{"compound": "the reaction CoH(PF3)4* → Co(PF3)4* + H* on Si-terminated CoSi2(111) precovered with 6.1 Si per nm²", "system": "1.49 nm² cell", "method": "rev-vdW-DF2", "remark": "the barrier may be too low, as DFT didn't follow the whole path", "Co-H distance in the transition state (breaking bond) [Å]": 2.28, "magnitude of the transition state's imaginary frequency (rigid slab) [cm-1]": 24, "net Bader charge on the adsorbate in the transition state [e]": -0.98, "zero-point correction to the forward barrier [eV]": -0.09}